| Crystal | Symmetry | Case | Functional | Remark | Result | measured |
|---|---|---|---|---|---|---|
| NaSi3As3 | Cmc21, no. 36 | - | r²SCAN+rVV10 | - | shear modulus 22 GPa; E-modulus 55 GPa | - |
| tetragonal BiOI | - | - | HSE06 | - | calculated band gap 2.29 eV | band gap = 1.76 eV (indirect) |
| MnRh2O4 | Pnma | - | r²SCAN+U | - | ΔHf -1.27 eV/atom | - |
| Hg2GaSCl2 | C2/m, no. 12 | - | HSEsol | - | calculated band gap 2.48 eV | - |
| Cu11Zn3GeS15 | Cm, no. 8 | - | r²SCAN | - | ΔHf -0.45 eV/atom | - |
| NaSbTeSe | R3m, no. 160 | temperature: 900, bands: hse06, carriers: holes, doping: 19 | r²SCAN's bands fitted to HSE06's (with spin-orbit coupling) | - | Eg used (HSE06+SOC) 1.13 eV | - |
| PtTe5 | P-3m1 | - | r²SCAN+D4 | - | bulk modulus 32 GPa | - |
| CaCuTeF | P4/nmm, no. 129 | - | HSE06 | - | calculated band gap 2.74 eV | - |
| ThNiCuSi2 | I-4m2, no. 119 | - | PBEsol | - | ΔHf -0.78 eV/atom | - |
| Cu2In3Sn | Fmm2, no. 42 | (111) face | r²SCAN | - | surface formation energy 0.58 J/m² | - |
| CuAlSi2As4 | I-42m, no. 121 | (211) face | r²SCAN | - | surface formation energy 0.79 J/m² | - |
| DyGa2Sn14 | F-43m | (100) surface | r²SCAN | 4f levels left out | ionisation energy 4.50 eV | - |